Computed values

Formula	Space group	Theory	Result
BaGd₂NiO₅	Immm	r2SCAN+U	mean on site force constant (Ba) 79 N/m; mean on site force constant (Gd) 237 N/m; mean on site force constant (Ni) 238 N/m; mean on site force constant (O) 145 N/m
Li2CeBr6	P-31m	r2SCAN+rVV10	mean on site force constant (Li) 19 N/m; mean on site force constant (Ce) 194 N/m; mean on site force constant (Br) 56 N/m
RbHgF₅	C2/m	DFT (r2SCAN)	mean on site force constant (Rb) 30 N/m; mean on site force constant (Hg) 611 N/m; mean on site force constant (F) 101 N/m
C₆H₆AgClO₄	Cmcm	r2SCAN+rVV10	mean on site force constant (Ag) 38 N/m; mean on site force constant (H) 230 N/m; mean on site force constant (C) 780 N/m; mean on site force constant (O) 333 N/m; mean on site force constant (Cl) 1264 N/m
HfF4	P21/c	DFT (r2SCAN)	mean on site force constant (Hf) 445 N/m; mean on site force constant (F) 149 N/m
Sr₃CaIrO₆	R-3c	DFT (r2SCAN)	mean on site force constant (Sr) 111 N/m; mean on site force constant (Ca) 170 N/m; mean on site force constant (Ir) 596 N/m; mean on site force constant (O) 149 N/m
La₂MgNi₂	P4/mbm	DFT (r2SCAN)	mean on site force constant (La) 67 N/m; mean on site force constant (Mg) 51 N/m; mean on site force constant (Ni) 29 N/m
TeSeO₄	Cc	DFT (r2SCAN)	mean on site force constant (Te) 335 N/m; mean on site force constant (Se) 507 N/m; mean on site force constant (O) 203 N/m
Sr₂MgP₂	Cmc2₁	r2SCAN+rVV10	mean on site force constant (Sr) 80 N/m; mean on site force constant (Mg) 93 N/m; mean on site force constant (P) 99 N/m
Tl₂PaBr₆	P2₁/c	r2SCAN+rVV10	mean on site force constant (Tl) 21 N/m; mean on site force constant (Pa) 210 N/m; mean on site force constant (Br) 53 N/m
Bi₆RuO₁₂	P-1	DFT (r2SCAN)	mean on site force constant (Bi) 183 N/m; mean on site force constant (Ru) 501 N/m; mean on site force constant (O) 127 N/m
Cu7Si	Fm-3m	DFT (r2SCAN)	mean on site force constant (Cu) 116 N/m; mean on site force constant (Si) 103 N/m
MoSi2-type FeAl₂	I4/mmm	DFT (r2SCAN)	mean on site force constant (Fe) 216 N/m; mean on site force constant (Al) 171 N/m
Ba₂Cd₂O₂TeSe	P3m1	r2SCAN+rVV10	mean on site force constant (Ba) 86 N/m; mean on site force constant (Cd) 111 N/m; mean on site force constant (O) 108 N/m; mean on site force constant (Te) 98 N/m; mean on site force constant (Se) 89 N/m
Zr₂TiNi₄Sb₄	I-42m	DFT (r2SCAN)	mean on site force constant (Zr) 209 N/m; mean on site force constant (Ti) 144 N/m; mean on site force constant (Ni) 144 N/m; mean on site force constant (Sb) 172 N/m
BiCuNiS₃	P2₁2₁2₁	DFT (r2SCAN)	mean on site force constant (Bi) 101 N/m; mean on site force constant (Cu) 76 N/m; mean on site force constant (Ni) 167 N/m; mean on site force constant (S) 149 N/m